First-principles data

When the reaction MoOF3* + H2 → MoHOF2* + HF on amorphous HfO2 with 6.7 OH per nm², carrying the product of O-H* + MoOF4 → O-MoOF3* + HF (1.19 nm² cell) is calculated with HSE06-D3(BJ)//r2SCAN+rVV10 (remark: not checked against measurements; one patch of a glass that a learned potential made; the precursor's own reaction is doubtful), the adsorbed-product state energy with respect to the isolated reactants is 0.70 eV, the energy of the separated products relative to the separated reactants is 1.03 eV and the by-product desorption energy is 0.33 eV.